Calculations on ordered Si0.25Ge0.75O2 (P1, triclinic) with PBEsol+D3 (remark: doubtful: it includes the strain energy of another functional's geometry) yield an E_form of -1.7 eV/atom. With MACE-MPA-0 (machine-learned potential), we obtain for L10 PdNi (P4/mmm, tetragonal) a single-crystal elastic constant C44 of 113.3 GPa, a VRH Poisson's ratio of 0.316, a polycrystalline longitudinal sound velocity of 5.138 km/s, an aggregate shear-wave velocity V_S of 2.667 km/s and a Debye temperature from elastic wave velocities of 375.6 K. With PBEsol, we obtain for a neutral Cs monovacancy in CsTiF3 (Pm-3m, cubic) (relative to the pure elements, supercell of 40 atoms) a ΔE_f of 0.4 eV. Calculations on a neutral Y vacancy in YSc2InN4 (I4/mmm) (32-atom cell) with r2SCAN yield an average outward displacement of the defect's nearest neighbors of 0.070 Å and a max. displacement of host atoms of 0.091 Å. With PET-OMat-S (machine-learned potential), we obtain for Li incorporated on the Cu sublattice (site 1 of 3) in ordered Zr0.5Ti0.5Cu (Cm, monoclinic) (1 out of 12) (remark: doubtful: it relaxed to a cell whose proportions differ from the given one's by over 8%) an energy of substitution of 0.9 eV. With PBEsol, we obtain for a neutral Sb monovacancy (next to 1 B and 3 Ga) in GaBSb2 (R3m, rhombohedral) (28 atoms/cell) an average outward displacement of the defect's nearest neighbors of -0.429 Å and a max. displacement of host atoms of 0.705 Å. With LDA, we obtain for Ta incorporated on the Hf sublattice in ordered Hf0.5Ti0.5O2 (P21212, orthorhombic) (1 out of 4) (remark: doubtful: it includes the strain energy of another functional's geometry) an energy of substitution of 2.3 eV. With PBEsol, we obtain for Sb incorporated on the Si sublattice in low quartz (SiO2) (11.1% Sb doping) a calculated widest gap in the density of states around E_F of 3.308 eV and a calculated HOMO-LUMO energy gap ΔE_HL of 0.548 eV. Experiment gives undoped SiO2 (quartz, P3121) a band gap of 9.3 eV (single crystal, 298 K, indirect). Calculations on the (11-20) surface of Ga2NP (P3m1, trigonal) (5.3 Å thin film) with LDA yield an EA of 4.7 eV. With r2SCAN, we obtain for monoclinic BaBiO3 (C2/m, monoclinic) an E_form of -2.0 eV/atom. With PBE, we obtain for a neutral Hg vacancy (site 1 of 3) in MgHg3ZnTe5 (Imm2) (30-atom cell, from the pure elements) (remark: doubtful: it includes the strain energy of another functional's geometry) a ΔE_f of 1.6 eV. With HSEsol, we obtain for ordered Hg0.5Zn0.5S0.5Se0.5 (P3m1, trigonal) a calculated smallest direct gap of 0.706 eV. With PBE, we obtain for ordered Sn0.875Si0.125 (P-43m, cubic) a DOS within ~0.4 eV of E_F of 0.077 states/eV per atom. Calculations on a neutral Al-on-W antisite defect in WMoCuAl5 (P4/mmm, tetragonal) (relative to the pure elements, supercell of 32 atoms) with PET-MAD-S 1.6 (machine-learned potential) yield a ΔE_f of 1.0 eV. Calculations on the (11-20) surface of GaBAs2 (R3m, rhombohedral) (14.9 Å thin film) with PBE yield a surface energy γ of 0.3 J m⁻². Calculations on Cs3RbCl4 (Pm-3m) with PBEsol yield a low-frequency dielectric constant of 6. Calculations on chalcopyrite CdGeAs2 with r2SCAN yield a volume of 25 Å³/atom. With PBEsol, we obtain for a neutral N interstitial in Ge3N4 (I-43d, cubic) (28 atoms/cell) a max. displacement of host atoms of 0.479 Å. Calculations on an isolated sheet of 3R-TaS2 (1L nanosheet) with PBE+D3(BJ) yield a cleavage energy E_cl of 0.5 J m⁻². Calculations on the (11-20) surface of CdSnTe3 (R3m, rhombohedral) (8.9 Å thin film) with r2SCAN yield an E_vac − E_VBM of 5.0 eV. With PBE+D3(BJ), we obtain for an isolated sheet of PbTiBr6 (R3, rhombohedral) (thickness of 2 layers) an average nearest-neighbour interatomic distance of 2.585 Å, a vertical height h between the lowest and highest atoms of 8.946 Å and a mean layer spacing of 5.927 Å. Calculations on the (11-20) surface of Al2AsSb (P3m1) (10.4 Å film) with MS2 (remark: doubtful: it includes the strain energy of another functional's geometry) yield a surface energy γ of 0.6 J m⁻². With RPBE, we obtain for a neutral S vacancy in wurtzite ZnS (P63mc) (under -0.5% of biaxial strain in the (0001) plane, 36-atom cell, Zn-rich) (remark: doubtful: it includes the strain energy of another functional's geometry) a ΔE_f of 1.7 eV. With revTPSS, we obtain for Cu incorporated on the Ni sublattice in Fe3Co2Ni (P4/mmm, tetragonal) (1 out of 4) a DOS within ~0.4 eV of E_F of 0.828 states/eV per atom, a spin polarization near the Fermi level of -64.40 %, a cell spin magnetic moment of 50.72 μB and a highest spin moment of any atom of 2.831 μB.